Computed values

Compound  Symmetry  System  Theory  Remark  Result
a-GaZnO (Ga:Zn = 5:1)  -  O atom (bonded to 3 Ga; to 2 Ga and 1 Zn without the defect; 3.83 Å from the defect) at an O vacancy holding one H (charge -1; as H on metal; the missing O was bonded to 2 Ga and 1 Zn; nearest metals Ga at 1.4 Å, Ga at 1.8 Å, Zn at 2.8 Å, Ga at 3.2 Å and Ga at 3.3 Å)  DFT (r2SCAN)  such values missed their lab check; a learned potential made the glass; metals trap two of the electrons; the sign means little, as η is near 1  ¹⁷O quadrupole coupling C_Q (eQV_zz/h) 5.01 MHz; EFG asymmetry parameter η 0.91
surface reaction CH3C(C)CH3* → CH3C(C)CH2* + H* on aluminum-terminated D023-ZrAl3(110)  -  -  RPBE//rev-vdW-DF2  not checked against measurements  reaction energy at infinite separation of the adsorbed species 0.32 eV
the aqueous cleavage of the Ga-N bond of GaCl2(H2O)-NHGa(OH)2(H2O) (a cluster model of GaN) by HF with H3O⁺  -  3 further explicit waters, etchant at 1 mol/L, its parts already together, a path on which the metal first binds the new group  r²SCAN-D4/SMD//B3LYP-D4  this method missed its lab check; the metal has fewer neighbors than in many solids, so may react far more easily than its film; the metal may hold too few waters; ωB97M-V's barriers on metals are below measured ones; forms with a further bridge, which can be much lower, were left out  largest free energy barrier at 25 °C measured from the reactants or any preceding minimum 64.4 kJ/mol; log10 of the reaction rate per bond in 1/s from the Eyring equation at 25 °C with the preassociated etchant complex at 1 M 1.5
Pd(111) (clean surface)  -  W atom (in Cl4W; bonded to 4 Cl, and to 4 Pd of the surface) of the adsorbed product of the step WCl5 → WCl4* + Cl*, adsorbed at an areal density of 0.95/nm²  r²SCAN ΔSCF on r²SCAN+rVV10 geometries  its lab check passed, but had no case like this; its calibration, in a metal, may not carry over; the product may have lower forms; less sure for a transition metal in a compound  BE(W 4f7/2) relative to the Fermi edge with single-line experimental calibration 32.70 eV
a-InZnO (In:Zn = 1:1)  -  In atom (bonded to 6 O at 2.10 to 2.39 Å), defect-free quenched configuration #6  r²SCAN with semicore states  such values missed their lab check, which had only other elements; a learned potential made the glass; the sign means little, as η is near 1  ¹¹⁵In quadrupolar coupling constant C_Q 186 MHz
β-Ga2O3  C2/m  N on O's site next to interstitial H, on the O site with 3 Ga neighbours at a mean 1.87 Å, net spin 1 μB at charge +1 and 0 μB at charge 0, in a metastable form at charge +1  HISS  one charge is never the lowest (negative U); from an extrapolated curve; such barriers missed their lab check, and real ones can be far lower  nonradiative electron capture barrier in the Marcus approximation, charge state +1 before capture 1.06 eV
MoS2  P6_3/mmc  2H, uniaxial tensile stress along [0001]  rev-vdW-DF2  the same calculation in r2SCAN+rVV10 missed its lab check  theoretical tensile strength, taken at the first true-stress peak 1.87 GPa
AlN(10-10), with one F on each top Al and one H on each top N  -  reacted BCl3 (split into BCl2F (with F from the slab, with no bond to the surface) and Cl (on Al)), coverage 1.08 per nm²  r²SCAN on r²SCAN+rVV10 geometries  other products may be lower  adsorbate-induced vacuum level shift relative to the adsorbate-free surface -0.16 eV